Calculated properties

r2SCAN predicts that Cu on N's site in NbN (P-6m2) (rich limits set by the pure elements or spontaneous vacancies, ignoring other compounds) (remark: not checked against measurements) has a solution energy (Nb-rich, Cu from bulk Cu) of 5.76 eV and a solution energy (N-rich, Cu from bulk Cu) of 8.42 eV.

r2SCAN + Boltzmann transport with electron-phonon scattering predicts that SrHg (Pm-3m) (remark: this method missed its lab check on Hall coefficients for a constant mean free path; may not be converged) has an ordinary weak-field Hall coefficient at 295 K (negative if electron-like) of 0.083 ×10⁻¹⁰ m³/C and a phonon-limited Hall mobility at 295 K of 0.48 cm²/(V s).

harmonic transition-state theory on rev-vdW-DF2 gives the SiF(a) → F(a) + Si(a) dissociation step on the Si-terminated (112) facet of tetragonal MoSi2 (remark: this method missed its lab check on barriers; the surface itself rearranges) a log10 of the forward rate constant in s⁻¹ (200 °C) of 6.2, a log10 of the forward rate constant in s⁻¹ (300 °C) of 7.4, a log10 of the forward rate constant in s⁻¹ (400 °C) of 8.2 and a log10 of the backward rate constant in s⁻¹ (300 °C, per site at unit coverages) of 1.7.

PBEsol ΔSCF on r2SCAN+rVV10 geometries predicts that a C atom (in C3H9Si; bonded to 3 H and Si; one of 3 alike) of the adsorbed product of the step O-H* + SiMe3(NMe2) → O-SiMe3* + HNMe2 on TiN(111) covered by 2/3 ML O + 1/3 ML OH, both on the N sites that continue the bulk lattice (adsorbed at an areal density of 1.08/nm²) (remark: its lab check passed, but had no case like this; an idealized termination; the product may have lower forms; the hole is probably overscreened in this small cell) has a core-level C 1s binding energy (from the Fermi level, calibrated to one measured line) of 284.43 eV.

r2SCAN + one-dimensional multiphonon theory with HSE06 coupling gives interstitial N in 4H-SiC (P63mc) (net spin 1 μB at charge 0 and 0 μB at charge -1, in a metastable form at charge 0) (remark: such values missed their lab check badly, and real capture can be far faster) a direct multiphonon capture cross-section at 300 K (electron capture at charge 0) of 1.1e-14 cm².

HSE06-D3//r2SCAN+rVV10 predicts that RuO4 on Si(111) terminated by one CH3 group per surface Si atom (coverage 0.87 per nm², reacted: split into RuOH (with H from the surface, on C) and 3 × O (on Si), 3 Ru-O bonds opened) (remark: not checked against measurements; other products may be lower) has a reactive adsorption energy from the gas (negative if exothermic) of -5.69 eV.

HSE06-D3(BJ)//r2SCAN+rVV10 gives the reaction O-[C6H11]* + MoCl5 → O-MoCl4* + [C6H11]Cl at a full inhibitor layer of 3-hexyne (bound by hexyne + H* → C6H11*; 2.5 per nm²) on amorphous HfO2 with 6.7 OH per nm² (1.19 nm² cell) (remark: not checked against measurements; one patch of a glass that a learned potential made; the separated products may be too high) a reaction energy (from the separated reactants to the separated products) of -0.68 eV.

r2SCAN+rVV10 gives the reaction Ru(tmm)(CO)3 → C7H5O3Ru* + H* (by C-H scission; Ru(tmm)(CO)3 = tricarbonyl(trimethylenemethane)ruthenium) on amorphous WO3 with 4.1 OH/nm² (model of the native oxide on W) (simulation cell cross-section 1.46 nm²) (remark: one patch of a glass that a learned potential made) a Bader charge of the reacting O atom at the transition state of -1.16 e, a Bader charge of the reacting W atom at the transition state of 2.85 e, a Bader charge of the reacting C atom at the transition state of -0.60 e and a Bader charge of the reacting H atom at the transition state of 0.41 e.

PBE0-D3(BJ) on r2SCAN+rVV10 geometries gives the reaction Si-C + HF → Si-F + H-C of one molecule with one Si-C bond in Si40C44H60 model of a-SiC:H at 42 at% H (a single bond of length 1.9 Å selected for low TS energy, target Si bound to 4 C, departing C bound to 4 Si at 84°, 104° and 136° from the bond) (remark: barely checked against measurements; the glass is a bond-switching model; probably about 0.2 eV too low, to judge by coupled cluster on molecules) a transition-state energy (relative to the free gas and the empty glass) of 0.72 eV and an activation barrier (from the molecule's lowest state beside the bond) of 1.09 eV.

r2SCAN+rVV10 in VASP gives InI3 adsorbed on bare Cu(111) (coverage 1.14 per nm², intact) (remark: this method missed its lab check; partly dissociated, with a bond stretched by over 18%; counts from the monomer, though the vapour can be largely dimers; at best metastable, as a reacted form is lower in r2SCAN+rVV10) an adsorption energy (negative if bound) of -3.34 eV.

r2SCAN+rVV10 predicts that the reaction O-H* + CoCp2 → O-Co(C5H5)* + CpH (first ligand exchange) on α-cristobalite SiO2(101) with 4.9 single silanols per nm² (1.63 nm² cell) has a Bader charge of the reacting O atom at the transition state of -1.45 e, a Bader charge of the reacting H atom at the transition state of 0.47 e and a Bader charge of the reacting Co atom at the transition state of 0.91 e.

r2SCAN predicts that a Zn atom (bonded to 4 O; 3.96 Å from the defect) at an O vacancy (charge +2; the missing O was bonded to 4 In; nearest metals In at 2.1 Å, In at 2.2 Å, In at 2.6 Å, In at 2.9 Å and In at 3.5 Å) in amorphous 2:1:1 indium-gallium-zinc oxide (remark: not checked against measurements; a learned potential made the glass; without the cell's charged background, about 0.2 eV higher per unit of positive charge; with the core hole its sign may differ) has an initial-state Zn 1s binding-energy shift (relative to its element's mean in the defect-free film) of 0.11 eV and an initial-state Zn 1s binding-energy shift (relative to the same atom without the defect) of 0.03 eV.

ωB97M(2)//PBE0-D3(BJ) predicts that the gas-phase reaction Zr(OMe)3(OSiMe3) → Zr(OMe)3 + OSiMe3 (remark: not checked against measurements) has a bond dissociation enthalpy at 298 K of 549.9 kJ/mol.

r2SCAN gives the (100) surface of tetragonal TaAl3 (tantalum trialuminide) (I4/mmm, no. 139) (D022 structure, 15.3 Å slab, relaxed in the 1×1 cell, cut between atomic planes 1.92 Å apart, with Ta and Al outermost on both sides, for the Al atom 0.01 Å below the outermost atom) an outward displacement from the bulk site of 0.00 Å, a lateral displacement from the bulk site of 0.00 Å, a Bader charge of 0.41 e and a shortest Al-Ta distance of 2.708 Å.

rev-vdW-DF2 predicts that an ordered monolayer of the silanetriol C12H12O3Si (O-H* + R-Si(OH)3 → O-Si(OH)2R* + H2O, R = biphenyl-4-yl) on hydroxylated (0001) surface of α-Al2O3 with a bridging OH coverage of 15.3 per nm² (5.11 molecules/nm², 2 per cell) (remark: the silanes aren't cross-linked) has a mean number of bonds to the surface of 1 per molecule and a mean bond length from the molecule's Si to the surface's O of 1.63 Å.

DD-PBE0 predicts that N on O's site in amorphous In-Zn oxide (In:Zn = 5:1) (at an O site originally bonded to In at 2.04 Å, In at 2.11 Å, In at 2.15 Å) (remark: a learned potential made the glass; not checked against measurements, and a related check on crystals missed; one site in one model) has a reaction energy of filling the O vacancy (negative if favourable) (from ½N2, charge 0 when empty and -1 when filled, Fermi level at the conduction band minimum) of 0.96 eV and a reaction energy of filling the O vacancy (negative if favourable) (from ½N2, charge +2 when empty and -1 when filled, Fermi level at the conduction band minimum) of 0.97 eV.

ωB97M(2) with measured sublimation enthalpies and rev-vdW-DF2's formation energy of the solid gives the reaction Ni(iPr-dad)2(g) + 2 SiH3N(CH3)2(g) → NiSi2(s) + iPr-dad(g) + CH3CHCH2(g) + 5/3 CH2CCH2(g) + 4 HCN(g) + 26/3 H2(g) (iPr-dad: 1,4-diisopropyl-1,4-diazabutadiene) (remark: the same calculation in ωB97M-V missed its lab check) a reaction enthalpy at 298 K of 9.25 eV.

r2SCAN-D4//ωB97X-D3(BJ) gives gaseous SiPh(OMe)3 (name: trimethoxy(phenyl)silane) (remark: not checked against measurements) a vertical ionization energy of 8.71 eV and an adiabatic ionization energy of 8.44 eV.

PBE0-D3(BJ) predicts that the gas-phase reaction YH3 → YH2 + H has a Y-H distance to the leaving ligand in the reactant of 1.977 Å, a total Wiberg-Mayer bond order to the leaving ligand of 0.82, a relaxed force constant of the bond that breaks of 123 N/m, a Bader charge on the leaving ligand in the reactant of -0.67 e and an electronic dissociation energy to unrelaxed fragments of 293 kJ/mol.

ωB97M-V//ωB97X-D3(BJ) gives the gas-phase DEA reaction ZrCl(NH2)2 + e⁻ → Zr(NH2)2⁻ + Cl (remark: not checked against measurements) a thermochemical threshold energy at 0 K of 4.99 eV.

ωB97M-V/SMD//B3LYP-D4 with no outer waters gives [Co(C4H3O6)(H2O)3]- (solvent: water) (octahedral, quartet, ligand bound by 1 alcohol O, 1 alcohol OH and 1 carboxyl O, protonated at coordinated alcohol O; ligand, in any protonation state: L-tartrate) an intrinsic atomic orbital charge on Co of 1.38 e, an intrinsic atomic orbital charge on the L-tartrate ligand of -2.57 e, a mean intrinsic atomic orbital charge per water ligand of 0.06 e, an intrinsic atomic orbital charge on the most positive H of 0.436 e and a spin population on Co of 2.76.

DLPNO-CCSD(T)/CBS//B3LYP-D4 plus ωB97M-V/SMD solvation gives the aqueous cleavage of the Si-N bond of Si(CH3)(NH2)2-NHSiH3 (a cluster model of SiCN) by F⁻ (3 further explicit waters, etchant at 1 mol/L, associative path) (remark: this method missed its lab check; ωB97M-V's Si-N barriers are far below those from measured etch rates) a Gibbs energy barrier at 25 °C (largest rise from the reactants or any minimum reached first) of 94.5 kJ/mol and a log10 of the Eyring rate per bond in s⁻¹ (25 °C, 1 mol/L of etchant) of -3.8.

ωB97X-D3(BJ) gives the transition state of the gas-phase reaction HfCp2Cl2 + SiH(NH2)3 → HfHCp2Cl + SiCl(NH2)3 (singlet path; second reactant: a molecular model of a hydride on nitride; surface modeled: silicon nitride) a magnitude of the imaginary frequency of 77 cm-1 and a total Hirshfeld charge on the first reactant's atoms of 0.02 e.

rev-vdW-DF2//r2SCAN+rVV10 predicts that the reaction Ge2H6(g) → GeH3* + GeH3* (dissociative adsorption; GeH3 goes to the Ge atom and GeH3 to the Si atom) at the two atoms of one dimer (bare Ge and bare Si) on otherwise H-covered Ge(001) with a (2×1) reconstruction (periodic surface cell, 2.56 nm²) (remark: r2SCAN+rVV10 missed its lab check on barriers) has an activation barrier (from the adsorbed state) of 0.80 eV, a transition-state energy (relative to the separated reactants) of 0.26 eV and an overall barrier (largest rise from any state to a later one) of 0.80 eV.